Within r²SCAN, La on C's site in 4H-SiC (P63mc) (4H polytype, hexagonal (h) C site, charge -1, La relaxed off the site) is found to have a distance r(La–Si) to the nearest Si (counting atoms neighbouring La or its initial position) of 2.61 Å, a stretching constant k(La–Si) for the nearest Si among atoms neighboring La or its starting site of 8.9 eV/Å², a La–C distance for the 2 nearest C atoms among the neighbors of La and of its initial site of 2.65 Å, a La–C bond-stretching force constant k (2 closest C among the neighbours of La and of its original site) of 2.3 eV/Å², an interatomic distance from La to each of its 2nd to 3rd nearest Si among the neighbours of La and of its original site of 2.70 Å and a La–Si stretching force constant for the 2nd to 3rd nearest Si atoms among the neighbors of La and of its initial site of 7.2 eV/Å².